Calculated properties

Ge7SSe5Te in R3m, No. 160 by DFT-r2SCAN (remark: doubtful: it relaxed to a cell whose proportions differ from the given one's by over 8%) → CBM effective mass 0.25 m₀